Calculated properties

| Crystal | System | Method | Remark | Result |
|---|---|---|---|---|
| gaseous NbCl5(NMe3) | name: pentachloro(trimethylamine)niobium | ωB97M-V//ωB97X-D3(BJ) | not checked against measurements; far from the other functionals | anion vertical detachment energy 3.37 eV |
| monoclinic hafnium(IV) oxide | substitutional rhodium impurity at the hafnium site, charge +1, spin 1, about C1 symmetry, nucleus: O with 1 Rh at 1.84 Å and 2 Hf at 2.31 to 2.33 Å, 1.84 Å from the atom with the most spin | DD-PBE0 on HSE06 geometries | the sign means little, as η is near 1 | quadrupole coupling eQVzz/h of ¹⁷O 3.86 MHz |